Al5N3As2 [I-4m2]
functional: PBE
crystallographic density D_x: 3.685 g cm⁻³
mean nearest-neighbour distance: 2.100 Å
a: 3.528 Å
c: 23.66 Å
mean distance d_avg of the 4 nearest atoms from the N site: 1.986 Å